Computed values

GGA-PBEsol run on BaSr2CaHf2Ti2O12 (R3m) finished: hole effective mass (harmonic mean over directions) = 1.317 m_0
LDA+U run on CaHfPb2O6 (P4mm) (remark: doubtful) finished: hole effective mass (harmonic mean over directions) = 1.686 m_0
GGA-PBEsol run on BeZnSe2 (#26) finished: hole effective mass (harmonic mean over directions) = 0.399 m_0
r2SCAN+D3(BJ) run on ZrTeSe4 (#12), biaxially strained by -1.5% in the (100) plane finished: hole effective mass (harmonic mean over directions) = 0.184 m_0, E_strained − E_unstrained = 4.781 meV per atom, average in-plane stress (tensile positive) = -1.913 GPa
BLYP run on vacancy-ordered double perovskite cesium hexachlorostannate (remark: doubtful) finished: hole effective mass (harmonic mean over directions) = 2.664 m_0
HSE06+D3(BJ) run on C14H8Se2 (#14), same cell size and shape as C14H8S2 (remark: doubtful) finished: hole effective mass (harmonic mean over directions) = 3.878 m_0
HLE17 run on PbSnSeTe (#186) finished: hole effective mass (harmonic mean over directions) = 0.475 m_0
rev-vdW-DF2 run on InSeBr (indium selenide bromide) (#11) finished: hole effective mass (harmonic mean over directions) = 1.089 m_0, polycrystalline shear modulus in the Voigt-Reuss-Hill approximation = 8.89 GPa, Hill-averaged Young's modulus = 23.60 GPa, energy relative to the P63mc phase = 6.03 meV per atom, VRH Poisson's ratio = 0.328
r²SCAN run on ordered ZnSe0.2Te0.8 (#119) finished: hole effective mass (harmonic mean over directions) = 0.251 m_0
HSE run on NaFeAlH6 (#149), biaxially strained by -1.5% in the (0001) plane (remark: doubtful) finished: hole effective mass (harmonic mean over directions) = 7.021 m_0
HSE06+D3(BJ) run on C8H20Cu2I2N4S4 (#2), at 0.5 gigapascals (remark: doubtful) finished: hole effective mass (harmonic mean over directions) = 6.110 m_0
r²SCAN run on CuAuAl2Se4 (#82), at 2 gigapascals finished: hole effective mass (harmonic mean over directions) = 0.481 m_0
r²SCAN run on Li2O (Pnma), at 16 GPa finished: hole effective mass (harmonic mean over directions) = 1.495 m_0
r²SCAN run on Pb2TiSnO6 (#225) finished: hole effective mass (harmonic mean over directions) = 0.570 m_0
GGA-PBEsol run on LuSF (R-3m), +1.12% shear strain between [0001] and [11-20] finished: hole effective mass (harmonic mean over directions) = 0.499 m_0, E_strained − E_unstrained = 0.201 meV per atom, shear stress τ = 0.326 GPa
HISS run on Ba2CePuO6 (#225) finished: hole effective mass (harmonic mean over directions) = 1.962 m_0, maximum spin magnetic moment on a single atom = 3.529 Bohr magnetons
SCAN run on CaSnC2O6 (#148), biaxially strained by +3% in the (0001) plane finished: hole effective mass (harmonic mean over directions) = 2.668 m_0
r²SCAN run on Rb3K2LiAs2 (R-3m), on the lattice of Rb3K2LiSb2 (remark: doubtful) finished: hole effective mass (harmonic mean over directions) = 4.146 m_0
SCAN run on Sr2ScAuO6 (Fm-3m), at 3 GPa (remark: doubtful) finished: hole effective mass (harmonic mean over directions) = 2.247 m_0
GGA-PBEsol run on AgCd2GaTe4 (#121) finished: hole effective mass (harmonic mean over directions) = 0.129 m_0
r²SCAN run on Cs2AlH5 (#123) finished: hole effective mass (harmonic mean over directions) = 1.048 m_0
TPSS run on SrAgTeBr (#129), same cell size and shape as SrAgTeCl finished: hole effective mass (harmonic mean over directions) = 0.474 m_0
rVV10 run on C4H5NO3 (P212121) (remark: doubtful) finished: hole effective mass (harmonic mean over directions) = 7.508 m_0
HSE06+D3 run on MgGeO3 (magnesium metagermanate) (#11), uniaxially strained by +3% along [010], zero transverse strain (remark: doubtful) finished: hole effective mass (harmonic mean over directions) = 2.860 m_0